Q: What does r²SCAN give for Ti4Mo3Ga (Pmmm)?
A: The width of the energy range where the principal components of Re ε differ in sign is 0.00 eV and the average interband contribution to Im(ε) in the 800–2500 nm range is 52.

Task: estimate the r²SCAN shifted to the HSE06 gap with spin–orbit coupling result for monoclinic Li2PbI4 (C2/m).
Answer: long-wavelength limit of the optical refractive index n_∞ 2.29, high-frequency dielectric constant 5.24, index of refraction at 589 nm 2.52, optical birefringence (λ → ∞) 0.107, birefringence at 589 nm 0.180 and energy at which direct absorption first reaches 1 per micrometre 2.52 eV

Task: estimate the r²SCAN+rVV10 shifted to the HSE06 gap result for monoclinic C8H4CaO4 (P21/c).
Answer: long-wavelength limit of the optical refractive index n_∞ 1.69, high-frequency dielectric constant 2.86, index of refraction at 589 nm 1.73, optical birefringence (λ → ∞) 0.162, birefringence at 589 nm 0.184 and reciprocal dispersive power 27

Task: estimate the r²SCAN result for orthorhombic Y2Pd4Al5 (Fmmm).
Answer: Pd–Al nearest-neighbor distance 2.50 Å and Y–Pd nearest-neighbor distance 3.08 Å